Simulation summary

formula  case  method  remark  mean Br-Zn ICOHP (added Br bonded to 1 Zn, with at least one of those over 0.6 Å above it) [eV]  mean Br-Zn bond order ICOBI (added Br bonded to 1 Zn, with at least one of those over 0.6 Å above it)
(10-10) surface of wurtzite ZnO with 8.9 HBr per nm² adsorbed on the bare surface  1.34 nm² surface cell  r2SCAN+rVV10  a rebuilt layer, which a real surface needn't reach; from a provisional projection  -1.94  0.34